Ge(111), with one H on each top Ge atom, etch step (*Ge)3Ge(OH) + H2O(g) + NH3(g) → (*Ge)2Ge(OH)2 + *GeH + NH3(g) (H2O breaking the Ge-Ge back bond, with NH3 as the proton's relay), 1.25 nm² cell by HSE06-D3(BJ)//r2SCAN+rVV10 (remark: its k-points omit Γ, so the gap may be too wide) → vacuum-aligned lowest unoccupied level of the product slab, free of gaseous products -3.16 eV